Calculated properties

Within DFT-r2SCAN, Mg2SnSe3 [Immm] is found to have an a of 3.981 Å, a cell length b of 5.770 Å and a lattice parameter c of 12.07 Å.

Within MACE-MPA-0 (machine-learned potential), ordered Al0.5In0.5GaO3 [R3] is found to have an E_form of -2.19 eV atom⁻¹.